r²SCAN+D3(BJ) run on ordered Sn0.5Ge1.5C (space group P3m1, #156), neutral germanium vacancy (V_{Ge}) (site 1 of 3), 24 atoms per supercell finished: D(E) averaged from about 0.4 eV below to about 0.4 eV above E_F = 0.205 states/eV per atom
r²SCAN-L run on PtNb2Zr (space group Ama2, #40) finished: average volume per atom = 18 Å³ per atom
r²SCAN+D3(BJ)-ATM run on AlAgSc (space group P-62c, #190) finished: E_form = -0.4 eV/atom
HSE06 run on FeTa4P (space group P4/mcc, #124), niobium substituting for tantalum (Nb_{Ta}), 1 out of 16 finished: substitution energy E_sub = 0.0 eV
PBEsol run on Al5As3Sb2 (space group R3m), Ge substituting for As (site 1 of 3), 1 in 21 finished: computed largest gap near E_F = 0.605 eV, computed energy of the lowest unoccupied state relative to the highest occupied state = 0.000 eV
HSE06 run on SnW2TaS8, neutral sulfur vacancy (V_{S}) (next to 1 Ta and 2 W) in a sheet, 36 atoms per supercell finished: D(E) averaged from about 0.4 eV below to about 0.4 eV above E_F = 0.255 states/eV per atom
r2SCAN run on TiCaO3 (space group Imma, #74), arsenic substituting for oxygen (As_{O}) (4-fold site), 1 out of 24 finished: total magnetic moment per cell = 1 Bohr magnetons, maximum spin magnetic moment on a single atom = 0.375 Bohr magnetons
MACE-MPA-0 (machine-learned potential) run on Sc2Co3Si (space group P63/mmc), In substituting for Si, 1 in 6 finished: substitution energy E_sub = 2.4 eV
HSE06 run on PbCuY, thin (10-10)-oriented layer, about 8 Å thick, with nickel in place of the outermost copper finished: computed E_g = 0.0 eV
HISS run on (101)-oriented FePdOTe surface (space group P4/nmm, #129), 7.0-Å-thick slab finished: maximum spin magnetic moment on a single atom = 3.728 Bohr magnetons
HSE03 run on FePt4Zn (space group P4/mmm), (110) surface, 7.7 Å film (remark: doubtful: it includes the strain energy of another functional's geometry) finished: E_surf = 1.9 J/m²
r2SCAN run on alpha-Al2O3 (space group R-3c, #167) finished: a = 4.756 Å, cell length c = 12.99 Å; vs experiment: a = 4.763 Å (sapphire)